SrPbSiGeO6 (Pmmm), +3% biaxial strain in the (001) plane, other dimensions held; PBE+D3; computed energy gap 0.00 eV
Ca2Mg4PBi3 (Cm); HSE06@PBE; computed energy gap 1.07 eV
Mo3WS8 (Imm2), +2% biaxial strain in the (010) plane; r²SCAN+D3(BJ); computed energy gap 0.63 eV
IrCoSi2 (P2_1), -0.5% biaxial strain parallel to (001); PBEsol; computed energy gap 0.00 eV
TaNbS2Se2 (P3m1); r2SCAN; computed energy gap 0.00 eV
α-cesium tin iodide; PBE; computed energy gap 0.51 eV
Li2AgSb (F-43m); GW (G0W0 from PBE); computed energy gap 0.56 eV
LiGaTe2, sheet, on the lattice of InGaTe2; PW91; computed energy gap 0.00 eV
GaAl5P6 (Pmm2); PBE+D3; computed energy gap 1.56 eV
TiTaC2 (R-3m); r2SCAN; computed energy gap 0.00 eV
InGa3O6 (R3), on the lattice of Al3InO6; PBE; computed energy gap 2.81 eV; vs observed: (In0.25Ga0.75)2O3 (alloy): band gap = 4.55 eV (PLD film)
Ba2SrPbHf4O12 (I4/mmm); HSE06@PBE; computed energy gap 5.34 eV
Al2SeS (P-6m2), same cell size and shape as Ga2SeS; PBE+D3; computed energy gap 1.07 eV
PbSiF6 (R-3), +1% biaxial strain in the (10-10) plane; HSE06@PBE; computed energy gap 7.32 eV
NaCl-type silver fluoride; rSCAN; computed energy gap 0.00 eV; vs observed: band gap = 2.8 eV (rocksalt, indirect)
Mn3RhN (Pm-3m), under 12 GPa; r2SCAN; computed energy gap 0.00 eV